Formula & Space group & Case & Method & Remark & Result \\
\hline
clean GaN(0001) surface with gallium adatoms in a (2×2) arrangement & - & reaction CH4(g) → CH3* + H* (dissociative adsorption; CH3 goes to the Ga rest atom and H to the Ga adatom) at an adatom and the nearest rest atom (bare Ga and bare Ga), surface supercell of 1.05 nm² & r²SCAN+rVV10 & not checked against measurements & E$_{ads}$ of the unreacted molecule (negative = bound) -0.21 eV; reaction energy relative to the separated reactants -0.94 eV \\
pristine α-Al$_2$O$_3$(0001) & - & C atom (in C2H7OSi; bonded to 3 H and Si; one of 2 alike) of reacted SiMe3(OH) (split into C2H7OSi (on Al and O) and CH3 (on Al)), adsorbate coverage of 0.73 per nm² & HSE06 ΔSCF on r²SCAN+rVV10 geometries & its lab check passed, but had no case like this; other products may be lower & BE(C 1s) relative to E$_{vac}$ of the surface prior to adsorption (single-line experimental calibration) 289.51 eV \\
the gas-phase ligand exchange TiI4 + SiH(CH3)3 → TiHI3 + SiI(CH3)3 & - & - & ωB97M-V//ωB97X-D3(BJ) & not checked against measurements & enthalpy barrier at 298 K with respect to the free reactants on the singlet potential energy surface 85.5 kJ mol⁻¹ \\
InGaZnO$_4$ (amorphous, quench rate = 270 K/ps) & - & O atom (bonded to 2 In and 2 Zn; 2.81 Å from the defect) at interstitial H (charge -1; as a hydroxyl; nearest metals Zn at 2.2 Å, Zn at 2.3 Å, In at 2.5 Å, In at 2.6 Å and In at 2.7 Å) & r²SCAN & such values missed their lab check; a learned potential made the glass; metals trap two of the electrons, and in HSE06 such forms are almost never as stable as charge +1; includes a lasting rearrangement of the glass & ¹⁷O quadrupolar coupling constant C_Q -1.69 MHz; quadrupole asymmetry parameter η 0.88 \\
H-covered Ge(110) & - & reaction H* + H* → H2(g) (recombinative desorption) at two bonded surface atoms (Ge-H and Ge-H), 1.36 nm² cell & transition-state theory on HSE06-D3(BJ)//r²SCAN+rVV10 with a ωB97M-V cluster correction & r2SCAN+rVV10 missed its lab check on barriers & log k (base 10, s⁻¹), 300 °C -10.7; log k (base 10, s⁻¹), 400 °C -7.1; log k (base 10, s⁻¹), 500 °C -4.3 \\
the gas-phase dissociative ionization e⁻ + TaCl → Ta + Cl⁺ + 2 e⁻ & - & - & ωB97M-V//ωB97X-D3(BJ) & not checked against measurements; a ground state's spin is unsure; an atom's spin-orbit lowering may be too small & thermochemical threshold E$_{th}$(0 K) 17.27 eV \\
CaF$_2$ & Fm$\bar{3}$m & complex formed by a fluorine-site vacancy and an oxygen-for-fluorine substitution, net charge 0 e & r²SCAN & - & mean Bader charge per atom for 2 Ca atoms lying 2.0 Å from the defect center 1.64 e; mean Bader charge per atom for 4 F atoms lying 2.8 Å from the defect center -0.85 e; mean Bader charge per atom for 4 F atoms lying 3.2 Å from the defect center -0.84 e; mean Bader charge per atom for 2 Ca atoms lying 3.2 Å from the defect center 1.66 e; mean Bader charge per atom for 2 Ca atoms lying 3.4 Å from the defect center 1.67 e; Bader charge of one F atom 3.7 Å from the defect center -0.85 e \\
gas-phase proton-transfer reaction Al(CH$_3$)$_2$Cl + HI → Al(CH$_3$)$_2$I + HCl & - & - & PBE0-D3(BJ)//ωB97X-D3(BJ) & - & ΔH$_{rxn}$ at 298 K 9.3 kJ mol⁻¹ \\